{"compound": "Si", "space_group": "#227", "system": "ordered substitutional alloy with Pb occupying 1/16 of the Si sites, neutral Si15Pb cell of symmetry F-43m, in tension along [111], other stresses relaxed", "method": "RPBE", "true tensile stress (at 1% tensile strain) [GPa]": 1.52, "true tensile stress (at 2.5% tensile strain) [GPa]": 3.73, "true tensile stress (at 5% tensile strain) [GPa]": 7.13, "true tensile stress (at 7.5% tensile strain) [GPa]": 10.1, "true tensile stress (at 10% tensile strain) [GPa]": 12.5, "true tensile stress (at 12.5% tensile strain) [GPa]": 14.2}
{"compound": "β-Si3N4", "system": "phosphorus atom occupying a nitrogen lattice site, charge -1, spin 1/2, on the N site with 3 Si at a mean 1.74 Å, about C1 symmetry, nucleus: N with 3 Si at 1.70 to 1.75 Å, 1.75 Å from the atom with the most spin", "method": "DD-PBE0 on HSE06 geometries", "remark": "this charge is never the stable one", "isotropic ¹⁴N hyperfine coupling a [MHz]": 79.6, "axial ¹⁴N hyperfine coupling b (A∥ = a + 2b) [MHz]": 3.44, "net spin on the atom (in its Voronoi cell) [electrons]": 0.095}
{"compound": "two-atom system of uncharged Si and Mn in free space", "system": "lowest electronic state found, relative to the separate atoms", "method": "scalar-relativistic CCSD(T)", "remark": "not checked against measurements", "interaction energy (0.15 Å apart) [eV]": 11840.5, "interaction energy (0.2 Å apart) [eV]": 6775.7, "interaction energy (0.25 Å apart) [eV]": 4328.3, "interaction energy (0.3 Å apart) [eV]": 2871.9, "interaction energy (0.35 Å apart) [eV]": 1939.5, "interaction energy (0.4 Å apart) [eV]": 1354.7}
{"compound": "C at the Σ13 (510)[001] symmetric tilt grain boundary in bcc Mo", "system": "one solute atom per 0.76 nm²", "method": "RPBE", "remark": "the same calculation in r2SCAN missed its lab check", "segregation energy from an interstitial site in bulk Mo (negative if bound) (most stable site) [eV]": -2.36}